crystal, symmetry, functional, formation enthalpy [eV atom⁻¹]
Sr3Ga3N5, P-1, r²SCAN, -0.76
Sb3 Si3 Zr10, #189, revTPSS, -0.81
Li2AcCu9, P4/mbm, r²SCAN, -0.09
Na2TiOS2, P21/c, r²SCAN, -1.95